Simulation summary

Compound & Symmetry & Method & Remark & Mixing energy relative to CuGaTe$_2$ and CuInTe$_2$ in the R3m structure [meV per atom] \\
\hline
Cu$_3$InGa$_2$Te$_6$ & Cm & PBEsol+D3 & doubtful: it includes the strain energy of another functional's geometry & -0.611 \\